DFT results

formula  space group  method  intrinsic coercive field [MV/cm]
monoclinic Bi2Ge4Se7  No. 8  a switching path (energies and Berry phases in r2SCAN+D4)  7.8